Computed values

Formula & Space group & Functional & G [GPa] & Modulus of elasticity [GPa] & expt. \\
\hline
Ta3W & P4/mmm & r2SCAN & 68 & 184 & - \\
Pr6CoBr10 (praseodymium cobalt bromide) & #2 & r2SCAN+rVV10 & 10 & 26 & - \\
tetragonal WSi2 & - & r2SCAN & 208 & 482 & shear modulus = 204 GPa, Young's modulus = 467.9 GPa \\
Mo2Mn2ZnAl2B2 & #65 & r2SCAN & 105 & 255 & - \\